DFT results

| Compound | Symmetry | System | Functional | Remark | Result | measured |
|---|---|---|---|---|---|---|
| (11-20)-oriented K4ZnP2 surface | R-3m | 8.5 Å thick film | r2SCAN meta-GGA | - | CBM depth below vacuum 2.2 eV | - |
| (110)-oriented zinc-blende GaP surface | F-43m | 5.8 Å thick film | DFT (PBEsol) | - | computed smallest direct gap 0.853 eV | bulk GaP (zincblende, F-43m): smallest direct gap = 2.8 eV (0 K) |
| HfTiSi4 | Amm2 | neutral Ti-on-Si antisite defect (site 4 of 4), supercell of 30 atoms | DFT (PBE) | - | DOS within ~0.4 eV of EF 0.378 states/eV per atom | - |
| (100)-oriented Mg3Zn2O5 surface | C2/m | 17.1 Å thick film | DFT (PBE) | doubtful: it includes the strain energy of another functional's geometry | specific surface energy 2.9 J m-2 | - |
| Bi3SbTe6 | Cm | nanosheet, 1L | r2SCAN+D4 | - | orientationally averaged effective hole mass (harmonic average) 0.507 m0 | - |
| theta-Al2O3 | C2/m | neutral O vacancy (site 2 of 3), 30-atom cell, Al-rich | PET-OMat-S (machine-learned potential) | - | defect formation energy 1.1 eV | - |
| auricupride (AuCu3) | - | (111) face, 6.5 Å thick film | DFT (PBE) | - | vacuum work function 4.9 eV | - |
| InGa4AlN6 | P3m1 | neutral N vacancy (site 5 of 6), 36-atom host supercell, chemical potentials taken from the elemental phases | DFT (PBE) | - | defect formation energy 4.8 eV | - |
| Ta2O5 | Cmmm | - | r2SCAN meta-GGA | - | computed largest eigenvalue gap in the neighborhood of the Fermi level 2.632 eV; computed energy gap between occupied and unoccupied states 2.632 eV | Ta2O5 (phase not stated): band gap = 4.0 eV (n-type) |
| monoclinic Cr3Te4 | - | - | DFT (PBEsol) | - | shortest interatomic distance 2.670 Å | - |
| (10-10)-oriented La2Pd4CdPb surface | P-3m1 | 12.1 Å thick film | revPBE | - | vacuum work function 3.1 eV | - |
| SnSi3O8 | Cmmm | Al-for-Si substitution (site 1 of 2), 1-in-6 replacement | mBJ | - | computed largest eigenvalue gap in the neighborhood of the Fermi level 5.093 eV; computed energy gap between occupied and unoccupied states 0.000 eV | - |
| InGaS3 | R3c | - | PET-OMAD-S (machine-learned potential) | - | softest optical mode frequency at q = 0 (negative if unstable) 73.02 1/cm | - |
| (0001)-oriented InGaO3 surface | R-3 | 18.6 Å thick film | DFT-LDA | - | IP 6.4 eV | - |
| Si6Ge5Sn | P1 | neutral Si vacancy (site 3 of 6), supercell of 24 atoms | DFT-LDA | - | computed energy gap between occupied and unoccupied states 0.000 eV | - |
| Hf2Zr3TaN6 | P3m1 | Nb substituting for Hf (site 2 of 2), 16.7% Nb | DFT (PBE) | - | DOS within ~0.4 eV of EF 0.322 states/eV per atom | - |
| rock-salt KCl | Fm-3m | (110) surface, 13.3 Å film | r2SCAN meta-GGA | - | CBM depth below vacuum 0.9 eV | KCl (Fm-3m): electron affinity = 0.38 eV (single crystal, additively coloured crystal with K colloids, 300-450 C, assuming metal work function 2.2 eV, electronic conductivity temperature dependence) |
| Sc2InAl3N6 | Amm2 | neutral N vacancy (site 2 of 6), 24-atom host supercell, chemical potentials taken from the elemental phases | revPBE | doubtful: it includes the strain energy of another functional's geometry | defect formation energy 2.0 eV | - |
| (11-20)-oriented Hg2SSe surface | P3m1 | 8.5 Å thick film | r2SCAN meta-GGA | - | CBM depth below vacuum 4.6 eV | - |
| Hf2Se3S3 | Pm | nanosheet, 2 layers thick | r2SCAN+D3(BJ) | doubtful | CBM depth below vacuum 5.7 eV | - |
| (10-11)-oriented corundum-type In2O3 surface | R-3c | 9.2 Å thick film | DFT (PBE) | - | CBM depth below vacuum 5.7 eV | In2O3 (Ia-3): electron affinity = 4.45 eV |
| NbMoS4 | - | As-for-S substitution (next to 2 Mo and 1 Nb) in a sheet, 4.17% As substitution | DFT (PBEsol) | doubtful: the average over energy may be far from the value at the Fermi level itself, and can even change the other way | DOS within ~0.4 eV of EF 0.487 states/eV per atom | - |
| HfZr5N8 | R-3m | - | revPBE | - | ΔEf -1.7 eV per atom | - |
| Ni3Al5 | C2/m | neutral Al vacancy (next to 7 Al and 5 Ni), supercell of 32 atoms | DFT (PBEsol) | - | average outward displacement of the defect's nearest neighbors -0.043 Å; largest host-atom relaxation distance 0.850 Å | - |
| HfO2 | Pca21 | (100) surface, 13.2 Å film | PW91 | doubtful: it includes the strain energy of another functional's geometry | specific surface energy 1.2 J m-2 | - |
| Nb2AsP | Pc | - | SevenNet-0 (machine-learned potential) | - | atomic volume 17 Å^3/atom | - |
| Zr3TiGe4Si4 | C222 | - | DFT-LDA | doubtful: it includes the strain energy of another functional's geometry | ΔH_mix relative to TiGeSi (F222) and ZrGeSi (F222) 15.30 meV/atom | - |
| PtSe2 | - | Sb-for-Se substitution in a sheet, 7.14% Sb substitution | DFT (PBEsol) | doubtful | vacuum work function 5.5 eV | - |
| In2SeS | - | nanosheet | DFT (PBE) | doubtful | IP 6.3 eV | - |
| Ti2CoAl3 | P4mm | - | r2SCAN meta-GGA | - | DOS within ~0.4 eV of EF 0.771 states/eV per atom | - |
| 3R-MoSe2 | R3m | nanosheet, 2 layers thick | rev-vdW-DF2 | - | computed smallest direct gap 1.444 eV | bulk MoSe2 (P63/mmc): smallest direct gap = 1.42 eV (bulk) |
| L12 Co3Al | - | - | RPBE | - | magnetization M 0.9 μB/atom | - |